DFT results

monoclinic AlGaHfMoO8 (space group Cm), -1.2% (010) biaxial strain
functional: PBEsol
remark: doubtful
hole effective mass (harmonic mean over directions): 6.913 m0

orthorhombic GeHfO8Si2 (space group Imm2), -1% (001) biaxial strain
functional: GLLB-SC
hole effective mass (harmonic mean over directions): 1.651 m0

polar orthorhombic hafnium oxide (space group Pca2_1), uniaxial strain ∥ [010]: +0.8%
functional: PBEsol
hole effective mass (harmonic mean over directions): 1.842 m0
strain energy per atom: 0.666 meV atom⁻¹
uniaxial stress σ (positive in tension): 2.661 GPa

GaTaC2 (space group P63mc)
functional: RPBE
hole effective mass (harmonic mean over directions): 3.482 m0

trigonal AlGa2N3 (space group P3m1), +3% (0001) biaxial strain, out-of-plane dimension fixed
functional: PBE
hole effective mass (harmonic mean over directions): 0.441 m0
strain energy per atom: 26.96 meV atom⁻¹
mean biaxial stress (tension positive): 12.05 GPa

α-Bi2O5Se (space group Aem2), -4.5% (100) biaxial strain
functional: r²SCAN+D4
hole effective mass (harmonic mean over directions): 2.348 m0

tetragonal Ba3HfO9Ti2 (space group P4mm)
functional: PBE+U
hole effective mass (harmonic mean over directions): 1.412 m0

trigonal C4PdPtRb4 (space group P-3m1)
functional: WC
remark: doubtful
hole effective mass (harmonic mean over directions): 0.550 m0

tetragonal potassium disilicate (space group I4_1/a), -2% (110) biaxial strain
functional: PBEsol
remark: doubtful
hole effective mass (harmonic mean over directions): 5.028 m0

6H-silicon carbide, +0.8% (0001) biaxial strain
functional: mBJ
hole effective mass (harmonic mean over directions): 0.609 m0
experiment: unstrained SiC (6H, P63mc): hole mass 1 m_e

monoclinic ordered In0.5Ga0.5S (space group Pm)
functional: r²SCAN+D3(BJ)
hole effective mass (harmonic mean over directions): 0.369 m0

HgPbSe2, 2D sheet, +1.5% in-plane biaxial strain
functional: LDA
remark: doubtful: the gap is so narrow that the bands may be inverted
hole effective mass (harmonic mean over directions): 0.065 m0